Simulation summary

r2SCAN on r2SCAN+rVV10 geometries gives a free-standing (0001) film of 7 cation layers cut from wurtzite (P63mc) ZnO (2×2 cell, with 2 × (OH⁻ added on the positive face and H⁺ added on the negative face), doped with 1 In for Zn and 1 N for O per 36 Å² cell, dopants in the outermost cation layer at the polarization's negative face) (remark: not checked against measurements) a solution energy (taking up bixbyite In2O3 and NH3 and giving off wurtzite ZnO and H2O) of 1.191 eV per In.

PBEsol on r2SCAN+rVV10 geometries gives an M-phase (P21/c) HfO2 (001) film with 6 layers of metal ions and vacuum on both sides (bare 2×1 supercell of 53 Å² with 2 In substituting for Hf and 1 O vacancy, dopants in cation layer 2 from the surface) (remark: not checked against measurements) a solution energy per indium atom from bixbyite In2O3, releasing monoclinic HfO2 of 0.876 eV per In and a doping-induced shift of the dopant-side vacuum level relative to the far-side vacuum level of 0.34 eV.

r2SCAN+rVV10 gives a freestanding GaN thin film with (0001) orientation and 7 cation layers derived from the wurtzite structure (P63mc) (2×2 cell, 3 pairs of OH⁻ (+ face) and H⁺ (− face), 1 Ga → In per 35 Å² cell, dopants in the outermost cation plane at the + face) (remark: not checked against measurements) a solution energy (taking up wurtzite InN and giving off wurtzite GaN) of -0.849 eV per In.

PBEsol on r2SCAN+rVV10 geometries predicts that an unsupported (101) thin film of I41/amd anatase TiO2 with a thickness of 6 metal-atom layers (bare 2×1 supercell of 39 Å² with 2 In substituting for Ti and 1 O vacancy, dopants in cation layer 2 from the surface) (remark: not checked against measurements) has a solution energy (taking up bixbyite In2O3 and giving off rutile TiO2) of 1.362 eV per In and a doping-induced shift of the dopant-side vacuum level relative to the far-side vacuum level of -0.44 eV.